First-principles data

Crystal & Space group & Method & Result \\
\hline
hexagonal TiAuGa & No. 194 & r2SCAN meta-GGA & ε2^inter(3 eV) 15; ε2^inter(5 eV) 10 \\
cubic Hf4Ru7Si6 & No. 229 & r2SCAN meta-GGA & ε2^inter(3 eV) 19; ε2^inter(5 eV) 11 \\
orthorhombic La2Pd4Cu3 & No. 64 & r2SCAN meta-GGA & ε2^inter(0.5 eV) 51; ε2^inter(0.75 eV) 32; ε2^inter(1 eV) 27; ε2^inter(1.25 eV) 28; ε2^inter(1.5 eV) 25; ε2^inter(2 eV) 22 \\
tetragonal Ca5Ag4Zn & No. 123 & r2SCAN meta-GGA & ε2^inter(3 eV) 4.7; ε2^inter(5 eV) 2.9 \\
PdIn & C2/m & r2SCAN meta-GGA & ε2^inter(0.5 eV) 69; ε2^inter(0.75 eV) 47; ε2^inter(1 eV) 29; ε2^inter(1.25 eV) 20; ε2^inter(1.5 eV) 14; ε2^inter(2 eV) 9.8 \\
trigonal BaCaPd2As2 & No. 164 & r2SCAN meta-GGA & ε2^inter(3 eV) 5.4; ε2^inter(5 eV) 6.3 \\
tetragonal BaPd8P4 & No. 87 & r2SCAN meta-GGA & ε2^inter(3 eV) 7.0; ε2^inter(5 eV) 5.5 \\
SrCuAu4Ga2 & R-3m & r2SCAN meta-GGA & ε2^inter(3 eV) 7.9; ε2^inter(5 eV) 4.7 \\
monoclinic NiRh3Se8 & No. 12 & r2SCAN+rVV10 & ε2^inter(0.5 eV) 60; ε2^inter(0.75 eV) 42; ε2^inter(1 eV) 32; ε2^inter(1.25 eV) 23; ε2^inter(1.5 eV) 18; ε2^inter(2 eV) 17 \\
cubic Gd3GaN & No. 221 & r2SCAN meta-GGA & ε2^inter(3 eV) 12; ε2^inter(5 eV) 7.5 \\
monoclinic Y6SnGe2Te3 & No. 12 & r2SCAN+rVV10 & ε2^inter(3 eV) 9.2; ε2^inter(5 eV) 9.7 \\
orthorhombic HfAgB & No. 63 & r2SCAN meta-GGA & ε2^inter(0.5 eV) 18; ε2^inter(0.75 eV) 15; ε2^inter(1 eV) 17; ε2^inter(1.25 eV) 19; ε2^inter(1.5 eV) 22; ε2^inter(2 eV) 17 \\
tetragonal YAuBi2 & No. 139 & r2SCAN+rVV10 & ε2^inter(3 eV) 13; ε2^inter(5 eV) 6.4 \\
Ag2CuAl & P4mm & r2SCAN meta-GGA & ε2^inter(3 eV) 7.4; ε2^inter(5 eV) 3.8 \\
cubic TaVCrRu & No. 216 & r2SCAN meta-GGA & ε2^inter(3 eV) 22; ε2^inter(5 eV) 17 \\
monoclinic Rb2Tl2Te3 & No. 12 & r2SCAN+rVV10 & ε2^inter(3 eV) 4.3; ε2^inter(5 eV) 6.9 \\
Sc2RuCu2 & I4/mmm & r2SCAN meta-GGA & ε2^inter(0.5 eV) 43; ε2^inter(0.75 eV) 42; ε2^inter(1 eV) 35; ε2^inter(1.25 eV) 15; ε2^inter(1.5 eV) 17; ε2^inter(2 eV) 18 \\
Sc2RuB6 & Pbam & r2SCAN meta-GGA & ε2^inter(0.5 eV) 21; ε2^inter(0.75 eV) 17; ε2^inter(1 eV) 15; ε2^inter(1.25 eV) 17; ε2^inter(1.5 eV) 17; ε2^inter(2 eV) 19 \\
monoclinic Y2MgIr2 & No. 15 & r2SCAN meta-GGA & ε2^inter(0.5 eV) 50; ε2^inter(0.75 eV) 34; ε2^inter(1 eV) 27; ε2^inter(1.25 eV) 25; ε2^inter(1.5 eV) 23; ε2^inter(2 eV) 19 \\
Mg2Ga & Cmcm & r2SCAN meta-GGA & ε2^inter(0.5 eV) 71; ε2^inter(0.75 eV) 62; ε2^inter(1 eV) 61; ε2^inter(1.25 eV) 84; ε2^inter(1.5 eV) 56; ε2^inter(2 eV) 29 \\
trigonal Zr6O & No. 163 & r2SCAN meta-GGA & ε2^inter(0.5 eV) 59; ε2^inter(0.75 eV) 44; ε2^inter(1 eV) 43; ε2^inter(1.25 eV) 37; ε2^inter(1.5 eV) 32; ε2^inter(2 eV) 27 \\
Mg2Pd3Au3 & Pmmm & r2SCAN meta-GGA & ε2^inter(0.5 eV) 22; ε2^inter(0.75 eV) 20; ε2^inter(1 eV) 33; ε2^inter(1.25 eV) 37; ε2^inter(1.5 eV) 31; ε2^inter(2 eV) 19 \\
monoclinic Ir2Ge5 & No. 15 & r2SCAN meta-GGA & ε2^inter(0.5 eV) 68; ε2^inter(0.75 eV) 35; ε2^inter(1 eV) 22; ε2^inter(1.25 eV) 16; ε2^inter(1.5 eV) 16; ε2^inter(2 eV) 15 \\
orthorhombic Sr3Pt4Zn4 & No. 71 & r2SCAN meta-GGA & ε2^inter(3 eV) 9.8; ε2^inter(5 eV) 3.9 \\